Simulation summary

Formula	Symmetry	System	Method	Remark	Result
RbZnP	P63/mmc	-	optB88-vdW	-	conduction-band effective mass 0.10 m0
LaSCl	P4/nmm	-	PET-OMat-S (machine-learned potential)	-	E_f -2.32 eV/atom
Co5Pd	P-6m2	-	RPA@PBEsol	doubtful: it includes the strain energy of another functional's geometry	E_f 0.01 eV/atom
L12 VRh₃	-	-	r2SCAN+rVV10	doubtful: it includes the strain energy of another functional's geometry	E_f -0.41 eV/atom
tetragonal FeCoGaGe	P4/nmm	m/n superlattice, m = 1, n = 1	DFT (LDA)	doubtful: it includes the strain energy of another functional's geometry	E_f -0.27 eV/atom
trigonal CdZn₂BiSb	P-3m1	m/n superlattice, m = 2, n = 2	DFT (LDA)	-	average DOS within approximately ±0.4 eV of the Fermi level 0.319 states/eV per atom
tetragonal Rb₂CuAuC₄	P4/mmm	m/n superlattice, m = 2, n = 2	DFT (r2SCAN)	-	theoretical density 3.892 g/cm3; mean NN distance 1.906 Å; lattice parameter along the a axis 4.498 Å; length of lattice vector c 20.23 Å; average distance from Au to its 2 nearest neighbors 1.978 Å; average distance from Cu to its 2 nearest neighbors 1.834 Å
tetragonal Y₃ZrIr₄	P4/mmm	-	DFT (LDA)	-	average DOS within approximately ±0.4 eV of the Fermi level 0.481 states/eV per atom
orthorhombic Nb₅Mn	Cmmm	-	DFT (r2SCAN)	-	E_f 0.06 eV/atom
orthorhombic TiPtSi₂	Cmcm	-	DFT-PBEsol	-	average DOS within approximately ±0.4 eV of the Fermi level 0.353 states/eV per atom; Γ-point frequency of the computational cell's topmost phonon branch 494.7 cm⁻¹
monoclinic HfLi₂AgAuHg	Pc	m/n superlattice, m = 2, n = 2	hybrid DFT (HSE06)	-	calculated energy band gap 0.00 eV
Zr2PdAuGa2	P-6m2	1 + 1 superlattice	DFT (LDA)	-	E_f -0.72 eV/atom